First-principles data

| crystal | symmetry | case | theory | result |
|---|---|---|---|---|
| Pt3Cu3Ga2 | Pmmm | - | PBEsol | lowest ω_opt(Γ) (< 0 if imaginary) 68.57 cm-1 |
| MgGeO3 | No. 11 | +1.5% axial strain in the [010] direction | LMBJ | me* 0.52 m_e |
| Hg7S2Te5 | No. 160 | pressurized to 2 GPa | r2SCAN | volume change -4.099 % |
| Mn6Fe3Co2Ni | No. 9 | - | PBEsol | ΔEf -0.03 eV atom⁻¹ |